DFT results

C₁₄H₁₅ClN₂OPd (space group #2) was studied in r2SCAN+rVV10, where its per-atom electron population of the occupied C(2p) states equals 2.9, its VBM-referenced center of mass of the occupied C 2p partial DOS equals -5.02 eV, its per-atom electron population of the occupied O(2p) states equals 4.5, its VBM-referenced center of mass of the occupied O 2p partial DOS equals -5.40 eV, its per-atom electron population of the occupied Cl(3p) states equals 5.6 and its VBM-referenced center of mass of the occupied Cl 3p partial DOS equals -1.91 eV.

Within r2SCAN, C3 Ga3 Mo4 Y2 (space group #15) is found to have a per-atom electron population of the occupied Y(4d) states of 2.1, an occupied Y 4d band centre relative to EF of -2.92 eV, a per-atom electron population of the occupied Mo(4d) states of 5.1, an occupied Mo 4d band centre relative to EF of -3.21 eV, a per-atom electron population of the occupied Ga(4s) states of 1.0 and an occupied Ga 4s band centre relative to EF of -6.95 eV.